Computed values

rVV10 gives a nanosheet of Hf3Te2 (space group No. 139) (2 layers) a DOS within ~0.2 eV of EF of 0.544 states/eV per atom. r2SCAN gives CuIn(100) (space group No. 87) (4.7 Å film) a DOS within ~0.2 eV of EF of 0.407 states/eV per atom.